Simulation summary

F grain-boundary diffusion in fcc Rh along the Σ5 (210)[001] symmetric tilt boundary by GGA-PBEsol (remark: the same calculation in r2SCAN missed its lab check) => energy of the substitutional F above the most stable state of F there 0.02 eV, energy of the interstitial F above the most stable state of F there 0.00 eV
gaseous MnCp(C2Me2)(CO), name: (2-butyne)(carbonyl)(cyclopentadienyl)manganese by ωB97X-D3(BJ) (remark: a ground state's spin is unsure) => zero-point energy 4.925 eV
VN (P-6m2), Zn migration by the vacancy mechanism, on V's site, paired with a vacancy of V by r²SCAN (remark: a structure wasn't relaxed in its final electronic state) => Bader charge of Zn (in the lowest state) 1.09 e, magnetic moment of Zn (in the lowest state) 0.05 μB, relaxation volume (in the lowest state) 0.6 Å³, shortest Zn-N distance (in the lowest state) 2.08 Å, shortest Zn-V distance (in the lowest state) 2.61 Å
a-InGaZnO (In:Ga:Zn = 3:1:1), O atom (neighbours Zn at 1.89 Å (which has 4 O), In at 2.19 Å (6 O), In at 2.21 Å (5 O), In at 2.27 Å (5 O); 3.0 Å from the defect) at an O vacancy (charge 0; the missing O was bonded to 3 In and 1 Zn; nearest metals In at 2.0 Å, In at 2.1 Å, Zn at 2.5 Å, In at 2.7 Å and Zn at 2.9 Å) by HSE06 ΔSCF on r²SCAN geometries (remark: not checked against measurements; a learned potential made the glass; it may ionize in a larger cell) => core-level O 1s binding-energy shift (relative to its element's mean in the defect-free film) -0.36 eV
a-InGaZnO (In:Ga:Zn = 2:3:1), Ga atom (bonded to 4 O; 3.82 Å from the defect) at an O vacancy holding one H (charge +1; as H on metal; the missing O was bonded to 1 In and 2 Ga; nearest metals Ga at 1.8 Å, In at 1.9 Å, Ga at 2.8 Å, Ga at 3.3 Å and Ga at 3.4 Å) by LAK on r²SCAN geometries (remark: such values missed their lab check; a learned potential made the glass) => quadrupole coupling C_Q of ⁷¹Ga 27.0 MHz
aqueous-phase attack of the OH⁻ ion that cleaves the Si–N bond of Si(NH2)3-NH2 (a cluster representing silicon nitride), explicit solvation by 2 further H2O, 1 mol dm⁻³ etchant, by an associative mechanism by ωB97M-V/SMD//B3LYP-D4 (remark: this method missed its lab check; the change with temperature is unreliable; ωB97M-V's Si-N barriers are far below those from measured etch rates) => Gibbs energy barrier at 80 °C (largest rise from the reactants or any minimum reached first) 81.4 kJ/mol, log10 of the Eyring rate per bond in s⁻¹ (80 °C, 1 mol/L of etchant) 0.8
α-cristobalite SiO2(101) with 4.9 single silanols per nm², band of the umbrella of CH3 bonded to Si (3 modes per cell) at the reacting site before the step O-SiMe3* + AlCl3 → O-AlCl2* + SiMe3Cl (earlier: SiMe3(NMe2) binds at O-H and loses NMe2 as HNMe2), 1.6 nm² cell by r²SCAN+rVV10 (remark: such values missed their lab check in r2SCAN+rVV10) => harmonic wavenumber (intensity-weighted mean) 1272 cm-1, harmonic wavenumber with D in place of H 1013 cm-1
clean monoclinic ZrO2(-111) slab, surface Zr atom (bonded to 6 O, and to Se of the adsorbate; 0.8 Å below the adsorbate-free surface's top heavy atom; one of 2 alike) beside reacted H2Se (split into HSe (on Zr) and H (on O)), 0.75 nm⁻² coverage by PBEsol ΔSCF on r²SCAN+rVV10 geometries (remark: its lab check passed, but had no case like this; other products may be lower; less sure for a transition metal in a compound) => core-level Zr 3d5/2 binding-energy shift (relative to the substrate's own line) -0.23 eV